Calculations on the 48 In atoms in non-crystalline In-Zn oxide of metal composition In:Zn = 2:1 (defect-free, melt-quenched sample 7) with DFT (r2SCAN) (remark: not checked against measurements; a learned potential made the glass) yield an average initial-state In 1s binding energy shift of the 4 atoms coordinated by 4 O, relative to the average over all In atoms of 0.33 eV, an average initial-state In 1s binding energy shift of the 21 atoms coordinated by 5 O, relative to the average over all In atoms of -0.03 eV and an average initial-state In 1s binding energy shift of the 23 atoms coordinated by 6 O, relative to the average over all In atoms of -0.03 eV.